Computed values

Crystal & Space group & System & Method & Remark & Result \\
\hline
zinc-blende GaAs & F-43m & Zn on Ga's site next to a vacancy of As, charge -1, spin 1/2, about Cs symmetry, nucleus: As with 4 Ga at 2.45 to 2.49 Å, 2.49 Å from the atom with the most spin & DD-PBE0 on HSE06 geometries & this charge is never the stable one & quadrupole coupling eQVzz/h of ⁷⁵As 24.5 MHz; net spin on the atom (in its Voronoi cell) 0.054 electrons \\
MoP & P-6m2 & La migration by the vacancy mechanism, on Mo's site, paired with a vacancy of Mo & r2SCAN meta-GGA & a structure wasn't relaxed in its final electronic state & Bader charge of La (in the lowest state) 1.34 e; magnetic moment of La (in the lowest state) 0 μB; relaxation volume (in the lowest state) 17.9 Å³; shortest La-P distance (in the lowest state) 2.63 Å; shortest La-Mo distance (in the lowest state) 3.23 Å \\
ReAl$_{6}$ & Cmcm, orthorhombic & Re-rich by 0.2 at.% & RPBE + dilute-defect thermodynamics & the same calculation in r2SCAN missed its lab check on diffusion in compounds; a lower path may exist; may depend on the cell's size & effective activation energy at 300 °C of diffusion by the divacancy, formation plus migration (along c) 5.71 eV \\
wurtzite aluminium nitride & - & Hf-vacancy pair (Hf$_\text{Al}$–V$_\text{N}$), lowest-energy structure taken separately for each charge & HSE06 hybrid DFT & not checked against measurements & change in formation energy at a hydrostatic volume change of -1.5% (charge +1, Fermi level at the valence band top) 105 meV; change in formation energy at a hydrostatic volume change of +1.5% (charge +1, Fermi level at the valence band top) -108 meV; change in formation energy at -2% biaxial strain in the (001) plane (charge +1, Fermi level at the valence band top) 170 meV; change in formation energy at +2% biaxial strain in the (001) plane (charge +1, Fermi level at the valence band top) -208 meV; change in formation energy at -1% strain under uniaxial stress along [100] in the most favourable orientation (charge +1, Fermi level at the valence band top) 6 meV; change in formation energy at +1% strain under uniaxial stress along [100] in the most favourable orientation (charge +1, Fermi level at the valence band top) -76 meV \\
CH$_{3}$OH(ads) → CH$_{2}$OH(ads) + H(ads) on Ru(0001) at a CO precoverage of 9.8 nm⁻² & - & surface cell area 1.02 nm² & harmonic transition-state theory on optB88-vdW//rev-vdW-DF2 & the same calculation in rev-vdW-DF2 missed its lab check on clean surfaces' barriers & log10 of the forward rate constant in s⁻¹ (200 °C) 0.5; log10 of the forward rate constant in s⁻¹ (300 °C) 2.6; log10 of the forward rate constant in s⁻¹ (400 °C) 4.1; log10 of the backward rate constant in s⁻¹ (300 °C, per site at unit coverages) 4.8 \\
Q³ α-cristobalite SiO$_{2}$(101) surface (4.9 SiOH nm⁻²) & - & band of the bend of OH bonded to Si (mixed with the Si-O stretch of OH bonded to Si; motion of the slab's own bonds; the 2nd highest in wavenumber of 3 such; one mode per cell) at the reacting site before the step B-O-H* + HfCl4 → B-O-HfCl3* + HCl (earlier: BCl3 binds at O-H and loses Cl as HCl, then H2O replaces the grafted group's Cl with OH, releasing HCl (twice)), cell area 1.6 nm² & r²SCAN+rVV10 & - & share of the named motion in the band 41 % \\
W self-diffusion along the coincidence interface of W(001) with TiN(001) & - & matched at 8:9 surface cells, rotated by 45°, TiN strained by -0.2% and -0.2% & DFT (PBEsol) & the same calculation in r2SCAN missed its lab check; an idealized interface & activation energy including any defect formation (along [010]) 3.43 eV; activation energy including any defect formation (along [-100]) 3.43 eV \\
alpha-NbO2 & I41/a & interstitial Li, in the growth that favours it most, with chemical potentials relative to the elements of -2.06 eV for Li & r²SCAN with HSE06 band edges & a lower state may be missing; not checked against measurements & formation energy with Fermi level at valence band top (charge +1) 0.16 eV; formation energy with Fermi level in mid gap 0.91 eV \\
reaction Ru(EtCp)2* → Ru(cyclo[C(CHCH3)CHCHCHCH])(EtCp)* + H* on Al-terminated RuAl(100) precovered with 1.2 (EtCp) per nm² & - & surface cell area 1.61 nm² & harmonic transition-state theory on r²SCAN+rVV10//rev-vdW-DF2 & the same calculation in rev-vdW-DF2 missed its lab check on clean surfaces' barriers; the layer rearranges into a higher form than its reference, and a lower one may exist; the search may have missed a lower arrangement of the layer; may be too fast, as any rise to the separated fragments isn't counted & log10 of the forward rate constant in s⁻¹ (200 °C) -4.4; log10 of the forward rate constant in s⁻¹ (300 °C) -1.5; log10 of the forward rate constant in s⁻¹ (400 °C) 0.6; log10 of the reaction probability per collision from the gas (300 °C, if the layer doesn't block it) -13.4 \\
amorphous In-Zn-O with In:Zn = 1:5 & - & Zn atom (bonded to 4 O; 3.79 Å from the defect) at interstitial H (charge -1; as a hydroxyl; nearest metals Zn at 2.0 Å, Zn at 2.3 Å, Zn at 2.5 Å, Zn at 2.5 Å and Zn at 2.8 Å) & r2SCAN meta-GGA & such values missed their lab check; a learned potential made the glass; it may ionize in a larger cell; metals trap two of the electrons, and in HSE06 such forms are almost never as stable as charge +1 & quadrupole coupling C_Q of ⁶⁷Zn 23.9 MHz; field-gradient asymmetry η 0.66 \\
bare, unpassivated (100) TiN & - & surface N atom (bonded to 5 Ti, and to Si of the adsorbate; 0.2 Å above the adsorbate-free surface's top heavy atom) beside the adsorbed product of the step SiH2(NEt2)2 → SiH2(NEt2)* + NEt2*, adsorbed at a surface density of 0.86 × 10¹⁴ per cm² & RPBE ΔSCF on r²SCAN+rVV10 geometries & its lab check passed, but had no case like this; the program warned about the relaxation's electronic state; the product may have lower forms & core-level N 1s binding energy (from the Fermi level, calibrated to one measured line) 397.79 eV; core-level N 1s binding-energy shift (relative to the substrate's own line) 0.57 eV \\
bilayer of H-WSeTe (Te-W-Se from the bottom) on H-WSeTe (Se-W-Te from the bottom) in AbA BcB stacking & - & registry given bottom first, anions in caps & HSE06 on r²SCAN+rVV10 geometries & not checked against measurements & valence band maximum relative to the vacuum above (at K) -5.663 eV; share of the valence band maximum on layer 1 from the bottom 1 %; share of the valence band maximum on layer 2 from the bottom 99 %; conduction band minimum relative to the vacuum above (at 0.58 of the way from Γ to K) -3.926 eV; share of the conduction band minimum on layer 1 from the bottom 58 %; share of the conduction band minimum on layer 2 from the bottom 42 % \\